Calculated properties

When rhombohedral ZnCdSeTe (space group R3m) is calculated with DFT (PBE), the D$_{calc}$ is 5.384 g/cm3, the average nearest-neighbor distance is 2.583 Å, the length of lattice vector a is 4.379 Å, the c-axis lattice parameter is 21.41 Å and the average distance between Zn and its 4 nearest neighbours is 2.629 Å. When monoclinic CoNi$_{3}$Al$_{8}$ intermetallic (space group C2/m) is calculated with DFT-LDA, the D$_{calc}$ is 4.309 g/cm3, the average nearest-neighbor distance is 2.403 Å, the length of lattice vector a is 13.09 Å, the unit cell dimension b is 3.946 Å, the c-axis lattice parameter is 6.832 Å and the conventional-cell β is 100.0 degrees. We ran DFT (PBE) on monoclinic TaAsP (space group P2/m) (periodic 1/1 multilayer) and found that its D$_{calc}$ is 9.223 g/cm3, its average nearest-neighbor distance is 2.538 Å, its length of lattice vector a is 7.706 Å, its unit cell dimension b is 3.358 Å, its c-axis lattice parameter is 8.595 Å and its conventional-cell β is 111.7 degrees. When AlGaN2 (space group P-4m2) (3 + 3 superlattice) is calculated with r2SCAN meta-GGA, the D$_{calc}$ is 4.753 g/cm3, the average nearest-neighbor distance is 1.914 Å, the length of lattice vector a is 3.137 Å, the c-axis lattice parameter is 13.28 Å, the average distance between Al and its 4 nearest neighbours is 1.898 Å and the average distance between Ga and its 4 nearest neighbours is 1.942 Å. We ran DFT (PBEsol) on tetragonal FePdPt$_{2}$ intermetallic (space group P4/mmm) and found that its D$_{calc}$ is 16.05 g/cm3, its average nearest-neighbor distance is 2.722 Å, its length of lattice vector a is 3.856 Å, its c-axis lattice parameter is 3.843 Å and its average distance between Pt and its 12 nearest neighbours is 2.724 Å. We ran DFT (PBEsol) on orthorhombic In$_{2}$AlGaAs$_{2}$Bi$_{2}$ (space group Pmm2) (periodic 1/1 multilayer) and found that its D$_{calc}$ is 6.237 g/cm3, its average nearest-neighbor distance is 2.611 Å, its length of lattice vector a is 4.334 Å, its unit cell dimension b is 4.413 Å, its c-axis lattice parameter is 12.45 Å and its average distance between Al and its 4 nearest neighbours is 2.621 Å. We ran DFT (PBE) on orthorhombic sodium silver gold arsenide (NaAgAuAs) (space group Amm2) (periodic 1/1 multilayer) and found that its D$_{calc}$ is 8.137 g/cm3, its average nearest-neighbor distance is 2.695 Å, its length of lattice vector a is 5.699 Å, its unit cell dimension b is 8.427 Å, its c-axis lattice parameter is 6.846 Å and its average distance between Na and its 15 nearest neighbours is 3.270 Å. We ran DFT (PBEsol) on orthorhombic iron nickel boride (FeNiB$_{2}$) (space group Amm2) and found that its D$_{calc}$ is 7.284 g/cm3, its average nearest-neighbor distance is 1.951 Å, its length of lattice vector a is 2.991 Å, its unit cell dimension b is 2.854 Å, its c-axis lattice parameter is 7.271 Å and its average distance between Ni and its 7 nearest neighbours is 2.120 Å.